First-principles data

With r2SCAN meta-GGA, we obtain for a Zn atom (bonded to 4 O; 2.33 Å from the defect) at interstitial H (charge -1; as a hydroxyl; nearest metals Ga at 2.2 Å, Zn at 2.3 Å, Ga at 2.7 Å, Ga at 2.7 Å and In at 3.0 Å) in non-crystalline InGaZnO₄ (remark: such values missed their lab check; a learned potential made the glass; metals trap two of the electrons, and in HSE06 such forms are almost never as stable as charge +1) a ⁶⁷Zn NQCC (C_Q) of 20.6 MHz and an electric field gradient asymmetry parameter of 0.81.